HSE predicts that In(SeO3)(OH) (P-1) has a theoretical minimum direct band gap of 5.17 eV and a theoretical Eg (with SOC) of 5.17 eV.